Formula & Space group & System & Method & Result \\
\hline
orthorhombic I2OSr2 & Ibam & - & r²SCAN & D_calc 4.60 g/cm3; energy above the convex hull of competing phases -18 meV/atom; cohesive energy 4.19 eV per atom \\
tetragonal Hf4TaN4 (hafnium tantalum nitride) & I4/m & (001) face & GGA-PBEsol & electron work function 2.98 eV \\
HfZr3N4 & R-3m & - & r²SCAN & D_calc 8.83 g/cm3; energy above the convex hull of competing phases 33 meV/atom; cohesive energy 7.25 eV per atom; density of states at the Fermi energy 0.30 per eV per atom \\
trigonal Cl48K7Rb16Rh8Tl & P-3m1 & - & HSEsol & calculated band-gap energy 3.23 eV \\
Sr2ZnAl & R3m & - & r²SCAN & ΔHf -0.22 eV per atom \\
arsenopyrite-type AsRuS & - & neutral S vacancy (VS), S-rich regime & r2SCAN+rVV10 & formation energy E_f 4.54 eV \\
monoclinic Er2Cr2C3 (erbium chromium carbide) & C2/m & - & r²SCAN & bulk modulus 162 GPa \\
CsCl-type AgLa & - & - & r2SCAN with the RPA's correction & mean energy of a vacancy set including the random-phase approximation correction 1.37 eV \\